gamma′-TiCo3, (001) plane strained biaxially by -0.75% | LDA (VWN) | D(E) averaged from about 0.2 eV below to about 0.2 eV above EF: 1.518 states/eV per atom | average band velocity magnitude at EF: 2.220 10⁵ m/s | max. atomic spin moment ms: 0.000 μ_B
ZnP2Te in R3m | vdW-DF2 (remark: doubtful: it relaxed to a cell whose proportions differ from the given one's by over 8%) | formation energy per atom: 0.04 eV atom⁻¹
BeZnSnSiAs4 in I-4 | DFT (LDA) | atomic volume: 21.1 Å³/atom
Ca2MgTe3 in P-3m1 | GLLB-SC | hole conductivity effective mass (directional harmonic mean): 0.423 m0
Zr3TaCN3 in Amm2 | r2SCAN+SOC | D(E) averaged from about 0.2 eV below to about 0.2 eV above EF: 0.303 states/eV per atom
MgY3S in Pm-3m | DFT (r2SCAN) (remark: without LO-TO splitting) | top zone-centre optical mode: 394 1/cm
CaHe2TiF6 in Fm-3m | DFT (r2SCAN) (remark: doubtful) | hole conductivity effective mass (directional harmonic mean): 4.639 m0
ScPt2Zn in I4/mmm | SCAN+rVV10 | atomic volume: 15.1 Å³/atom
Fe6Co2NiPd3 in C2/m | PET-OMat-S (machine-learned potential) | K0: 159 GPa
Al6P5As in P3m1, under an applied pressure of 1.5 GPa | DFT (r2SCAN) | atomic volume: 20.5 Å³/atom
Cu2CoGeSe4 in I-42m | DFT-PBEsol | atomic volume: 20.5 Å³/atom
CaMgPd6 in P4/mmm | DFT (r2SCAN) | D(E) averaged from about 0.2 eV below to about 0.2 eV above EF: 0.822 states/eV per atom